Computed values

(11-20)-oriented wurtzite InN surface, 5.2 Å slab
functional: PET-OMat-S (machine-learned potential)
surface energy σ: 1.30 J/m2